First-principles data

At the DFT-r2SCAN level, tetragonal VMoRu2 (P4/mmm) shows a colour CIELAB (L*) of 84, a colour CIELAB (a*) of 1, a colour CIELAB (b*) of 0.00 and a colour CIELAB (C*) of 1.
According to DFT-r2SCAN, tetragonal VIr3Al2 (P4/mmm) has a shear modulus of 142 GPa, a Young's modulus of 359 GPa, a Poisson ratio of 0.27, a density of 13.9 g/cm³, a hydrostatic bulk modulus of 256 GPa and a universal anisotropy index of 0.32.